Computed values

Q: What does SevenNet-l3i5 (machine-learned potential) give for cubic Ca-Li-Y-In compound CaLiYIn (F-43m, cubic) (lattice fixed to that of CaLiScIn) (remark: without LO-TO splitting)?
A: The maximum zone-center phonon frequency (no LO-TO splitting) is 220 cm^-1.

Task: estimate the PET-OMat-S (machine-learned potential) result for trigonal CsGeAs (P3m1, trigonal) (remark: without LO-TO splitting).
Answer: maximum zone-center phonon frequency (no LO-TO splitting) 211 cm^-1